Simulation summary

DFT (r2SCAN) predicts that a chalcopyrite silver aluminium diselenide(110) slab in No. 122 (Se-terminated, with AgAl beneath) has a scalar surface stress ½ Tr f (positive if tensile) of 0.7 N/m. DFT (r2SCAN) predicts that an orthorhombic Na₃BeAlSi₂O₈(011) slab in No. 18 (terminated by 2 O, with Be beneath, from the bulk band edges) has a VBM depth below vacuum of 6.93 eV.